DFT results

According to DFT-LDA, CuAgB2S4 (space group I-4) (+2.4% biaxial strain in the (100) plane) has a strain-induced change in total energy of 7.833 meV atom⁻¹ and an average in-plane stress (tensile positive) of 3.584 GPa.
At the DFT (r2SCAN) level, LiScPb2O6 (space group R3) (+1.6% uniaxial strain parallel to [11-20]) shows a c-axis length of 14.52 angstrom, a mass density of 7.391 g/cm³, a mean nearest-neighbour distance of 2.091 angstrom, a minimum first-shell coordination distance d_min of Li of 2.088 angstrom, a longest Li–neighbour distance in the first coordination sphere of 2.386 angstrom and a mean strain normal to the load axis of -0.474 %.
At the DD-RSH-CAM level, Ba2Ga2O5 (space group C2/m) shows a calculated band gap E_g of 5.98 eV.
According to DFT (PBEsol), Mg2Ge2P3As (space group C2) (remark: doubtful) has an ε(0) of 12.7.
At the SCAN+rVV10 level, Si2S3 (space group R-3m) shows a calculated band gap E_g of 0.00 eV.
At the DFT (PBEsol) level, BaCaPBr (space group R3m) shows an effective mass of electrons of 0.47 m_0.
According to DFT (PBEsol), KTlPb2Br6 (space group R3) has an atomic volume of 37.3 A^3/atom.
According to GFN1-xTB (tight binding), WNbS2Se2 (space group Amm2) (remark: doubtful: it relaxed to a cell whose proportions differ from the given one's by over 8%) has an average DOS within approximately ±0.4 eV of the Fermi level of 0.614 states/eV per atom and a maximum zone-centre vibrational frequency of the computational cell of 348.3 cm⁻¹.
At the DFT (PBEsol) level, LaZnAl2Si (space group I4mm) shows an average DOS within approximately ±0.2 eV of the Fermi level of 0.493 states/eV per atom, a VRH shear modulus G of 43.23 GPa, a Young's modulus (Voigt–Reuss–Hill average) of 111.2 GPa, an elastic stiffness c11 of 123.0 GPa, an elastic stiffness c12 of 64.66 GPa and an elastic stiffness c13 of 69.81 GPa.
According to DFT (PBEsol), Al6P2As3Sb (space group P-4m2) (remark: doubtful) has an ε(0) of 11.6.
At the r2SCAN+SOC level, TaTi2W3 (space group Amm2) shows an atomic volume of 16.4 A^3/atom.
According to PET-MAD-S 1.6 (machine-learned potential), CdZn4Se5 (space group R3m) ((0001) biaxial strain, ε = -2.25%) has an atomic volume of 23.1 A^3/atom.
According to r2SCAN+rVV10, CuSc2O (space group R3m) ((0001) biaxial strain, ε = +1.5%) has a calculated band gap E_g of 0.00 eV.
At the PET-OMat-S (machine-learned potential) level, Pb3Sn2SeTe4 (space group R-3m) ((11-20) biaxial strain, ε = +0.8%) shows a min. optical phonon freq. at Γ (imag. as negative) of -28.76 cm⁻¹.
According to hybrid DFT (HSE06), HfCo4Pt (space group F-43m) has a calculated band gap E_g of 0.00 eV.
According to hybrid DFT (HSE06), RuPt (space group P4/mmm) has an average DOS within approximately ±0.2 eV of the Fermi level of 1.069 states/eV per atom and an average v_F of 5.638 10⁵ m/s.